DFT results

formula; space group; case; method; atomic volume [A^3/atom]
CdSnBi2; Fm-3m; pressure: 1.5 GPa; MS-PBEl; 27.4
NiFe3O6; Cmmm; -3% axial strain in the [001] direction; hybrid DFT (HSE06); 10.2